formula & space group & system & theory & remark & result \\
\hline
Si$_{8}$C$_{7}$Ge & F$\bar{4}$3m & substitutional B impurity at the C site (BC) (site 2 of 2), 1/28 substitution & PBEsol & doubtful & M$_{tot}$ per cell 0.459 μ_B; maximum local spin moment 0.025 μ_B \\
NbGa (001) & I4$_{1}$/amd & slab thickness = 14.8 Å & HSE06 & - & density of electronic states g(E) within roughly 0.2 eV on either side of the Fermi level 0.518 states/eV per atom \\
ScCl & R$\bar{3}$m & two-dimensional (2D) nanosheet, number of layers: 2 & vdW-DF-C09 & - & theoretical band gap 0.0 eV \\
CaMg$_{6}$Y & P$\bar{6}$m2 & neutral vacancy on the Mg sublattice (VMg) (site 2 of 2), relative to the pure elements, supercell of 48 atoms & PBEsol & - & formation energy 1.1 eV \\